Simulation summary

When a free-standing HfO2 slab (parent phase: non-polar orthorhombic Pbcn, orientation: (100), cation layers: 2) (hkl relative to a 4.9 Å × 5.7 Å × 5.2 Å cell, unpassivated) is calculated with PBEsol on r2SCAN+rVV10 geometries (remark: not checked against measurements; the film left that phase as it relaxed, and what it became depends on the search), the surface excess energy per unit area relative to the parent crystal, averaged over both sides is 1.294 J/m^2, the energy measured from that of the bulk P21/c monoclinic structure is 1332.7 meV per cation and the unsigned vacuum potential jump ΔV_vac between opposite faces is 0.00 eV.
When a free-standing (001) film of 6 cation layers cut from polar orthorhombic (Pca21) ZrO2 (polar axis c, with 2 NH3 taken up on each face per 27 Å² cell, faces named by its polarization as cut) is calculated with one-shot HSE06 on r2SCAN+rVV10 orbitals and geometries (remark: not checked against measurements; the film left that phase as it relaxed, and what it became depends on the search), the slab energy in excess of the bulk crystal and free NH3 at 0 K, divided by the total area of both surfaces is 0.622 J/m^2 and the ΔE vs. bulk m-phase (P21/c) and free NH3 at 0 K is 235.1 meV per cation.